Computed values

Task: estimate the rev-vdW-DF2 result for adsorbed CH$_3$CCHCCH$_2$ on Sc–Si-terminated ScSi(010) (lattice constants ordered c < a < b) (remark: this method missed its lab check).
Answer: formation energy w.r.t. CH$_4$(g) + H$_2$(g) 4.78 eV

Task: estimate the r2SCAN result for an O atom (bonded to 1 In, 1 Ga and 2 Zn at 1.87 to 2.32 Å) in a-InGaZnO (In:Ga:Zn = 3:1:2) (non-defective cell, melt-quench realization 5) (remark: such values missed their lab check; a learned potential made the glass; the sign means little, as η is near 1).
Answer: ¹⁷O NMR quadrupolar coupling parameter C_Q 2.19 MHz and η$_Q$ 0.92

Task: estimate the PBEsol result for Ruddlesden-Popper Sr5Ti4O13 ((001) film at -2% biaxial strain, space group Ccce) (remark: not checked against measurements).
Answer: strain energy relative to the unstrained cell 210.7 meV per formula unit and mean of the two in-plane principal stresses (tension taken as positive) -6.2 GPa

Q: What does LAK on r2SCAN geometries give for an O atom (bonded to 1 Ga and 2 Zn; 1.71 Å from the defect) at interstitial H (charge +1; as a hydroxyl; nearest metals Zn at 2.3 Å, Ga at 2.5 Å, Zn at 2.5 Å, In at 2.6 Å and Zn at 2.9 Å) in a-InGaZnO (In:Ga:Zn = 1:1:4) (remark: such values missed their lab check; a learned potential made the glass; includes a lasting rearrangement of the glass)?
A: The ¹⁷O NMR quadrupolar coupling parameter C_Q is 3.90 MHz.

Task: estimate the r2SCAN-D4//ωB97X-D3(BJ) result for electron-impact ion-pair formation from gas-phase FeF(CO) giving Fe(CO)⁺ and F⁻ (remark: not checked against measurements).
Answer: 0 K thermochemical threshold energy 9.52 eV

Task: estimate the HSE06-D3(BJ)//r2SCAN+rVV10 result for the reaction SiH4(g) → SiH3* + H* (dissociative adsorption; SiH3 goes to the As atom and H to the Ga atom) at the two atoms of one dimer (bare Ga and bare As) on clean GaAs(001)-c(4×4)α (the dimer is the middle one of its block, 1.28 nm² cell) (remark: r2SCAN+rVV10 missed its lab check on barriers).
Answer: activation barrier relative to the adsorbed state 1.09 eV, apparent barrier referenced to separated reactants 0.63 eV, E$_a$,rev 1.33 eV and maximum uphill energy along the reaction pathway, from any state to any later one 1.09 eV

Task: estimate the r2SCAN result for an O atom (bonded to 1 In and 2 Ga at 1.85 to 2.19 Å) in InGaZnO$_4$ with an amorphous structure (non-defective cell, melt-quench realization 3) (remark: such values missed their lab check; a learned potential made the glass).
Answer: ¹⁷O NMR quadrupolar coupling parameter C_Q 4.13 MHz and η$_Q$ 0.42

Q: What does r2SCAN ΔSCF on r2SCAN+rVV10 geometries give for a surface Ni atom (bonded to 6 Al and 4 Ni, and to Si of the adsorbate; 0.1 Å below the adsorbate-free surface's top heavy atom) beside reacted SiH3Cl (split into SiH3 (on Ni) and Cl (on Al and Ni)) on clean (110) surface of NiAl (adsorbate coverage of 1.08 per nm²) (remark: its lab check passed, but had no case like this; other products may be lower)?
A: The Ni 2p3/2 binding energy (referenced to the Fermi level, calibrated to one measured line) is 853.17 eV, the E$_B$(Ni 2p3/2) − E$_B$(substrate Ni 2p3/2) is 0.30 eV, the Ni 2p3/2 XPS shift due to initial-state effects, measured from the substrate's own peak is 0.24 eV and the Ni 2p3/2 XPS shift due to final-state effects, measured from the substrate's own peak is 0.06 eV.